{"formula": "hydroxylated α-cristobalite SiO₂(101) (single silanols, 4.9 OH/nm²)", "case": "band of the O-H stretch of hydrogen-bonded OH bonded to Si (the higher in wavenumber of 2 such; one mode per cell) at the reacting site before the step Zr-O-H* + HfCl4 → Zr-O-HfCl3* + HCl (earlier: ZrCl4 binds at O-H and loses Cl as HCl, then H2O replaces the grafted group's Cl with OH, releasing HCl (three times)), supercell cross-section 1.6 nm²", "xc": "r2SCAN+rVV10", "remark": "such values missed their lab check in r2SCAN+rVV10", "harmonic frequency ω [cm⁻¹]": 3370, "ω_harm (D in place of H) [cm⁻¹]": 2462}